crystal	space group	case	theory	remark	result	lab value
AlIn<sub>2</sub>Se<sub>2</sub>P<sub>2</sub>	No. 12	-	AM05	-	DOS within ~0.2 eV of E<sub>F</sub> 0.419 states/eV per atom	-
NbMoSe<sub>3</sub>Te	No. 156	-3% equibiaxial strain in (0001), other strain components zero	MS1	-	DOS within ~0.2 eV of E<sub>F</sub> 0.546 states/eV per atom	-
1T-MnSe<sub>2</sub>	-	-	r²SCAN	-	DOS within ~0.2 eV of E<sub>F</sub> 0.288 states/eV per atom; mean carrier speed at the Fermi energy 4.464 10⁵ m/s; DOS spin polarization near E<sub>F</sub> 79.84 %; maximum local spin moment 3.434 Bohr magnetons	MnSe2 (pyrite, Pa-3): ordered moment = 5 μB (for Mn)
A15 V<sub>3</sub>Ge	No. 223	-	SCAN+rVV10	-	DOS within ~0.2 eV of E<sub>F</sub> 1.409 states/eV per atom	-
intermetallic AlY<sub>2</sub>Sc	No. 123	-	MS-B86bl	-	DOS within ~0.2 eV of E<sub>F</sub> 1.147 states/eV per atom; mean carrier speed at the Fermi energy 2.393 10⁵ m/s	-
CaIr<sub>3</sub>B (calcium iridium boride)	No. 221	-	AM05	-	DOS within ~0.2 eV of E<sub>F</sub> 0.390 states/eV per atom	-
CsCl-type NiMn	-	ε_[001] = +3%, uniaxial	BLYP	-	DOS within ~0.2 eV of E<sub>F</sub> 0.738 states/eV per atom; mean carrier speed at the Fermi energy 3.394 10⁵ m/s; DOS spin polarization near E<sub>F</sub> -62.74 %; maximum local spin moment 3.542 Bohr magnetons; ΔE vs. the undeformed cell -0.130 meV/atom; uniaxial stress (tension positive) 0.185 GPa	-
BaAuIn3	I4mm	-2% biaxial strain in the (110) plane	optPBE-vdW	-	DOS within ~0.2 eV of E<sub>F</sub> 0.418 states/eV per atom; ΔE vs. the undeformed cell 5.885 meV/atom; average in-plane normal stress (+ tensile, − compressive) -1.524 GPa	-
In<sub>2</sub>AsSb	No. 129	-	rMS-RPBEl	-	DOS within ~0.2 eV of E<sub>F</sub> 0.376 states/eV per atom	-
InGa<sub>2</sub>BSb<sub>4</sub>	No. 6	+3% equibiaxial strain in (001), other strain components zero	AM05	doubtful: the average over energy may be far from the value at the Fermi level itself, and can even change the other way	DOS within ~0.2 eV of E<sub>F</sub> 0.071 states/eV per atom	-
Nb<sub>2</sub>S (niobium sulfide)	No. 129	ε_[110] = +1%, uniaxial	GFN1-xTB (tight binding)	doubtful: it relaxed to a cell whose proportions differ from the given one's by over 8%	DOS within ~0.2 eV of E<sub>F</sub> 1.378 states/eV per atom; ΔE vs. the undeformed cell 1.065 meV/atom; uniaxial stress (tension positive) 1.469 GPa	-
B2 LuZn	No. 221	-	LDA	-	DOS within ~0.2 eV of E<sub>F</sub> 0.877 states/eV per atom; mean carrier speed at the Fermi energy 3.877 10⁵ m/s	-
SrMg2Au	Cmcm	-	r²SCAN	-	DOS within ~0.2 eV of E<sub>F</sub> 0.542 states/eV per atom; Hill shear modulus 22.33 GPa; Young's modulus E in the Hill approximation 56.05 GPa; Hill-averaged Poisson ratio 0.255; aggregate compressional wave velocity V<sub>P</sub> 3.586 km/s; speed of sound (shear waves, polycrystal) 2.057 km/s	-
Ag<sub>3</sub>Si (silver silicide)	No. 194	-	r²SCAN	-	DOS within ~0.2 eV of E<sub>F</sub> 0.269 states/eV per atom	-
CaPdNiP<sub>2</sub> (calcium palladium nickel phosphide)	No. 119	-	LDA	-	DOS within ~0.2 eV of E<sub>F</sub> 0.427 states/eV per atom	-
ZrTiSe<sub>2</sub>Te<sub>2</sub>	No. 156	-	OFR2	-	DOS within ~0.2 eV of E<sub>F</sub> 0.309 states/eV per atom	-
intermetallic Ti<sub>3</sub>W<sub>5</sub>	No. 25	-	r²SCAN	-	DOS within ~0.2 eV of E<sub>F</sub> 1.040 states/eV per atom	-
intermetallic Mo<sub>3</sub>Ru	No. 71	in the Nb<sub>3</sub>Ru lattice	LDA	-	DOS within ~0.2 eV of E<sub>F</sub> 1.045 states/eV per atom; mean carrier speed at the Fermi energy 3.780 10⁵ m/s	-
ZrNb<sub>2</sub>C<sub>2</sub> (zirconium niobium carbide)	No. 71	-	r²SCAN	-	DOS within ~0.2 eV of E<sub>F</sub> 0.297 states/eV per atom	-
intermetallic SrRhSn	No. 129	+3% axial strain along [110] at fixed cross-section	GGA-PBEsol	-	DOS within ~0.2 eV of E<sub>F</sub> 0.845 states/eV per atom; ΔE vs. the undeformed cell 5.885 meV/atom; uniaxial stress (tension positive) 1.980 GPa	-
intermetallic Li<sub>5</sub>AgCu<sub>4</sub>	No. 65	-2.25% axial strain along [100] at fixed cross-section	r²SCAN	-	DOS within ~0.2 eV of E<sub>F</sub> 0.291 states/eV per atom; uniaxial stress (tension positive) -2.073 GPa	-
intermetallic RuGa<sub>2</sub>Al<sub>6</sub>	No. 189	-	GGA-PBEsol	-	DOS within ~0.2 eV of E<sub>F</sub> 0.273 states/eV per atom; Hill shear modulus 49.25 GPa; Young's modulus E in the Hill approximation 126.5 GPa; c<sub>11</sub> 188.2 GPa; c<sub>12</sub> 73.42 GPa; c<sub>13</sub> 60.90 GPa	-
Pt5Rh	P4/mmm	-	LAK	-	DOS within ~0.2 eV of E<sub>F</sub> 1.823 states/eV per atom	-
WTiSi<sub>2</sub>C<sub>4</sub>	No. 156	-	r2SCAN+SOC	doubtful: the average over energy may be far from the value at the Fermi level itself, and can even change the other way	DOS within ~0.2 eV of E<sub>F</sub> 0.286 states/eV per atom	-